First-principles data

Task: estimate the DFT-HSE06 result for Li2PuF6 (P-31m, #162).
Answer: calculated band gap 3.81 eV

Task: estimate the DFT-HSE06 result for Tl2VBr5 (Cmcm).
Answer: calculated band gap 2.21 eV

Q: What does DFT-r2SCAN give for NdOs2 (P63/mmc, #194) (remark: 4f levels left out)?
A: The calculated band gap is 0.00 eV.

Measurements on SrSnO3 (Pnma) find an optical gap of 3.88 eV (298 K, direct allowed, undoped sample, UV-visible absorption).
Task: estimate the DFT-HSE06 result for SrSnO3 (P4/mbm, #127).
Answer: calculated band gap 3.35 eV

Q: What does DFT-r2SCAN give for V4WMo4 (I4/mmm)?
A: The calculated band gap is 0.00 eV.

Task: estimate the DFT-HSE06 result for C4H6AgN3 (I-42d, #122).
Answer: calculated band gap 4.27 eV

Task: estimate the DFT-HSE06 result for C7H8N2OS (P21/c, #14).
Answer: calculated band gap 4.44 eV

Q: What does DFT-HSE06 give for Ba3Rh2Sn3 (Cmcm, #63)?
A: The calculated band gap is 0.00 eV.